First-principles data

Compound; Method; Minimum bond length from adsorbed-species carbon to surface tungsten [angstrom]; Minimum bond length from adsorbed-species hydrogen to surface tungsten [angstrom]; Minimum bond length from adsorbed-species nitrogen to surface tungsten [angstrom]; C–H bond length in the adsorbate [angstrom]; Longest C-N bond length in the adsorbate [angstrom]
CH3N(CH)CH3 adsorbed on W(110); rev-vdW-DF2; 2.14; 2.14; 2.23; 1.15; 1.48